Compound	System	Method	Remark	Result
Ga vacancy near the interface of Si3N4 on polar Al0.25Ga0.75N	interface 2: N-polar Al0.25Ga0.75N(000-1) against Si3N4, site 3.9 Å into Al0.25Ga0.75N with 4 N neighbours	HSE	one site in one model; a nearby site is lower; a lower state of another sort isn't counted; the defect moves or rebonds away from this site; this method missed its lab check	effective correlation energy U (charge -1) 0.20 eV
germanium vacancy close to the Ge(001)/SiO2 interface	7.7 Å on the Ge side of interface 1, site bonded to 4 Ge atoms	r²SCAN	one site in one model; not converged with the cell's size; the same calculation in HSE06 missed its lab check	effective correlation energy U (charge 0) 0.28 eV; effective correlation energy U (charge -1) 0.15 eV; effective correlation energy U (charge -2) 0.54 eV; effective correlation energy U (charge -3) 0.27 eV
missing O atom near the interface of amorphous ZrO2 with amorphous Al2O3	at a depth of 3.2 Å in amorphous ZrO2 from interface 1, 3-fold coordinated by Zr	r²SCAN	one site in one model; a lower structure may be missing; the same calculation in HSE06 missed its lab check	effective correlation energy U (charge +1) 0.00 eV
Zr_Si substitutional defect near the interface of Hf0.5Zr0.5O2(100) in its orthorhombic phase on amorphous SiO2	at a depth of 1.5 Å in amorphous SiO2 from interface 1, 4-fold coordinated by O	HISS	one site in one model; the same calculation in HSE06 missed its lab check	effective correlation energy U (charge -1) 0.67 eV
N_O defect in a-Ga-Zn-O (Ga/Zn = 5/1)	O site originally coordinated by three Ga atoms at 1.84, 1.88 and 1.90 Å	HSE06 (relaxed in HSE06)	a learned potential made the glass; not checked against measurements, and a related check on crystals missed; one site in one model	effective correlation energy U 0.54 eV
O vacancy near the amorphous SiO2/β-Ga2O3(010) interface	at a depth of 3.1 Å in amorphous SiO2 from interface 1, 2-fold coordinated by Si	r²SCAN	one site in one model; a nearby site is lower; a lower state of another sort isn't counted; the same calculation in HSE06 missed its lab check	effective correlation energy U (charge +1) -1.66 eV
near-interface H interstitial in the nitrided SiO2/4H-SiC(11-20) stack	on the a-SiO2 side, 1.4 Å from interface 1, bonds: 1 N at charge +1, 1 Si at charge -1	TASK	one site in one model; the H stays a proton, with its electrons on the stack's own atoms; its depth differs with its charge; the same calculation in HSE06 missed its lab check	effective correlation energy U (charge 0) -2.61 eV
N_O near the a-Al2O3/a-InGa3Zn2O8 interface	at a depth of 0.7 Å in amorphous Al2O3 from interface 1, 3-fold coordinated by Al	HSE	one site in one model; a lower electronic state wasn't relaxed; includes a wider rearrangement of the stack; not converged with the cell's size; its depth differs with its charge; this method missed its lab check	effective correlation energy U (charge +2) 0.31 eV
Ga vacancy near the HfO2/GaN(0001) interface	interface 2: N-polar GaN(000-1) against HfO2, site 4.2 Å into GaN with 4 N neighbours	HSE	one site in one model; the defect moves or rebonds away from this site; includes a wider rearrangement of the stack; this method missed its lab check	effective correlation energy U (charge +2) -0.17 eV
O_i defect in amorphous In-Ga-Zn oxide, cation ratio In:Ga:Zn = 1:1:2	at a site where it rests at charge 0 as a peroxide ion, with O bonded to Zn at 1.97 Å, In at 2.17 Å, and O bonded to Zn at 2.06 Å, Zn at 2.06 Å, Zn at 2.41 Å	r²SCAN	a learned potential made the glass; not checked against measurements, and a related check on crystals missed; a single hole may be bound too weakly; one site in one model	effective correlation energy U -0.48 eV
interstitial O near the interface of amorphous Al2O3 on bixbyite In2O3(001)	7.5 Å into the bixbyite In2O3 from interface 1, bonded to 1 In + 2 O at charge +2, bonded to 4 In at charge -2	HISS	one site in one model; not converged with the cell's size; the same calculation in HSE06 missed its lab check	effective correlation energy U (charge +1) 0.09 eV
interstitial H near the interface of Al2O3 on cation-terminated In0.5Ga0.5As(001)	4.4 Å into the amorphous Al2O3 from interface 1, the upper cation-terminated (001) face of In0.5Ga0.5As against Al2O3, bonded to 1 O at charge +1, bonded to 1 Al at charge -1	HSE	one site in one model; not converged with the cell's size; its depth differs with its charge; this method missed its lab check	effective correlation energy U (charge 0) -4.46 eV
In on Hf's site near the interface of amorphous HfO2 on amorphous InGaZn4O7	1.1 Å into the amorphous HfO2 from interface 2, at a site bonded to 6 O	HISS	one site in one model; involves a charge at which the stack's own anions bond to each other; not converged with the cell's size; the same calculation in HSE06 missed its lab check	effective correlation energy U (charge 0) -0.63 eV
extra O atom at an interstitial site near the amorphous Al2O3/amorphous InGaZnO4 interface	interface 2, depth 6.0 Å (a-InGaZnO4), coordinated by 2 O at charge +2 and by 1 Ga, 3 In, 1 Zn at charge -2	r²SCAN	one site in one model; the defect moves or rebonds away from this site; not converged with the cell's size; the same calculation in HSE06 missed its lab check	effective correlation energy U (charge 0) 0.92 eV
a Ga vacancy near the interface of pseudomorphic Al0.5Ga0.5N on GaN(0001)	1.6 Å into the GaN from interface 2, the N face, (000-1), of GaN against Al0.5Ga0.5N, at a site bonded to 4 N	TASK	one site in one model; the same calculation in HSE06 missed its lab check	effective correlation energy U (charge -1) 0.43 eV; effective correlation energy U (charge -2) 0.48 eV
missing O atom near the interface of amorphous Y2O3 with amorphous SiO2	0.7 Å from interface 1 in a-Y2O3, coordinated by 1 Si and 3 Y	HISS	one site in one model; a nearby site is lower; a lower state of another sort isn't counted; a lower structure may be missing; the same calculation in HSE06 missed its lab check	effective correlation energy U (charge +1) 0.55 eV
interstitial O near the interface of HfO2 on Ge(001)	0.5 Å into the Ge from interface 1, the upper (001) face of Ge against HfO2, bonded to 2 Ge at charge +2, bonded to 1 Ge + 1 Hf at charge -2	r²SCAN	one site in one model; includes a wider rearrangement of the stack; the defect moves or rebonds away from this site; not converged with the cell's size; its depth differs with its charge; the same calculation in HSE06 missed its lab check	effective correlation energy U (charge 0) 1.55 eV; effective correlation energy U (charge -1) -1.23 eV
near-interface V_N, Si3N4 on the polar faces of GaN	interface 2 between GaN (N face, (000-1)) and amorphous Si3N4, 2.2 Å into the Si3N4, 3 Si nearest neighbours	r²SCAN	one site in one model; a nearby site is lower; a lower state of another sort isn't counted; its rebonding leaves an atom further out short of a bond; not converged with the cell's size; the same calculation in HSE06 missed its lab check	effective correlation energy U (charge +2) -0.42 eV
nitrogen vacancy near the interface of silicon (111) with Si3N4	at a depth of 3.2 Å in amorphous Si3N4 from interface 1, 3-fold coordinated by Si	HISS	one site in one model; the same calculation in HSE06 missed its lab check	effective correlation energy U (charge 0) 0.76 eV
O vacancy near the amorphous Al2O3/β-Ga2O3(-201) interface	at a depth of 3.4 Å in amorphous Al2O3 from interface 1, 3-fold coordinated by Al	TASK	one site in one model; a lower structure may be missing; the same calculation in HSE06 missed its lab check	effective correlation energy U (charge +1) -0.55 eV
substitutional P on the Si site near the Si(001) surface covered with Si4O5N2	1.6 Å from interface 2 in a-Si4O5N2, coordinated by 1 N and 3 O	HSE	one site in one model; includes a wider rearrangement of the stack; this method missed its lab check	effective correlation energy U (charge 0) -0.10 eV
missing O atom near the interface of amorphous La2O3 with amorphous SiO2	at a depth of 6.1 Å in amorphous La2O3 from interface 1, 4-fold coordinated by La	HSE	one site in one model; a nearby site is lower; a lower state of another sort isn't counted; includes a wider rearrangement of the stack; not converged with the cell's size; a lower structure may be missing; this method missed its lab check	effective correlation energy U (charge +1) 0.67 eV
interstitial H near the interfaces of the ZrO2/SiO2 stack on Si(001)	amorphous SiO2 against the lower Si(001) face, interface 4, 0.3 Å into the SiO2, with 1 O bond(s) at charge +1 and 1 Si bond(s) at charge -1	HISS	one site in one model; its depth differs with its charge; the same calculation in HSE06 missed its lab check	effective correlation energy U (charge 0) -1.85 eV
Ga vacancy near the Al2SiO5/GaN(0001) interface	interface 2: N-polar GaN(000-1) against Al2SiO5, site 1.5 Å into GaN with 4 N neighbours	r²SCAN	one site in one model; the defect moves or rebonds away from this site; includes a wider rearrangement of the stack; not converged with the cell's size; the same calculation in HSE06 missed its lab check	effective correlation energy U (charge +3) 0.76 eV; effective correlation energy U (charge +2) 0.46 eV